compound, space group, functional, result
NbSiP, P4/nmm, r2SCAN meta-GGA, "r2SCAN square-wire resistivity ρ (w = 8 nm, T = 300 K) 89.7 μΩ·cm"
monoclinic Cs3CrN3, "C2/m, #12", HSE06 hybrid DFT, calculated minimum direct band gap 1.80 eV
AlBC2, R-3m, DFT-LDA, 1/α at 30.4 nm (TDDFT) 40.7 nm; 1/α at 58.4 nm (TDDFT) 10.3 nm; TDDFT reflectance at 30.4 nm 0.90 %; TDDFT reflectance at 58.4 nm 17.7 %
monoclinic LaMgAsI2, "P2/m, #10", r²SCAN+rVV10, mass per unit volume 4.85 g/cm3; decomposition energy ΔEd (compound minus competing phases) 82 meV atom⁻¹; cohesive energy 3.79 eV per atom